compound	symmetry	functional	remark	bulk modulus [GPa]	measured
GaAlPSb	P2221, #17	MACE-MPA-0 (machine-learned potential)	-	66	-
In2MnFeO6	P-6m2, #187	MACE-MPA-0 (machine-learned potential)	not the ground state	149	-
ScNbB2	Pmn21, #31	PET-MAD-S 1.6 (machine-learned potential)	-	165	-
Rb2LiAu3	P-3m1, #164	GGA-PBE	-	16	-
ordered ZnS0.8Se0.2	Cm, #8	GGA-PBEsol	-	76	-
PdAu2Cu5	P4/mmm	PET-MAD-S 1.6 (machine-learned potential)	-	139	-
RuNiSi4	C2/m	MACE-MPA-0 (machine-learned potential)	-	169	-
Pb2ZrTiO6	P4/mmm, #123	GGA-PBEsol	-	179	PbZr0.5Ti0.5O3 (alloy): bulk modulus 76 GPa (ceramic, sample possibly porous)
InGaPAs	P3m1, #156	GGA-PBE	-	58	-
Mo3Al3Si2Ge	C2	PET-OMat-S (machine-learned potential)	-	166	-
SnGeS4	I-4	PET-OMat-S (machine-learned potential)	-	14	-
YAlO3	R32, #155	MACE-MPA-0 (machine-learned potential)	-	174	YAlO3 (Pnma): bulk modulus 200.4 GPa
ordered Si0.375Ge0.625	P-43m, #215	r²SCAN	-	83	-
Ti3IrSi4	Pm	PET-MAD-S 1.6 (machine-learned potential)	-	146	-
SnSi	F-43m	LDA	-	65	-
Cu2InAlO4	P2/m, #10	SevenNet-l3i5 (machine-learned potential)	-	150	-
SrMgScCd	P4mm, #99	SevenNet-l3i5 (machine-learned potential)	-	35	-
Mg3In2SiO8	Cm, #8	SevenNet-0 (machine-learned potential)	-	136	-
ordered NiGe0.5Si0.5	Pmc21, #26	PET-OMat-S (machine-learned potential)	-	148	-
PbCdSeTe	R3m, #160	PET-OMat-S (machine-learned potential)	-	45	-
K2SeS2	Cmc21, #36	GGA-PBEsol	-	20	-
Ge	-	WC	-	68	bulk modulus 77.2 GPa (diamond, 298 K)
Mg2BrCl3	Cm	PBE+D3(BJ)	-	21	-
Mg4Te3S	Pm-3m	GGA-PBEsol	-	55	-
ordered Ga0.8Al0.2As	R3m, #160	PET-OMat-S (machine-learned potential)	-	61	-
ordered AlAs0.5Sb0.5	Pmn21, #31	PET-OMAD-S+D3(BJ) (machine-learned potential)	-	62	-
C	Fd-3m	WC	-	436	bulk modulus 442 GPa (diamond)
L12 LaPb3	Pm-3m, #221	GGA-PBE	-	47	-
In4Al2B2SbAs7	Amm2, #38	MACE-MPA-0 (machine-learned potential)	-	60	-
InAlO3	Imma, #74	SevenNet-l3i5+D3(BJ) (machine-learned potential)	-	182	-
W2TiVO8	Cmmm, #65	GGA-PBE	doubtful	245	-
CsSrBrCl2	P4mm, #99	GGA-PBEsol	-	19	-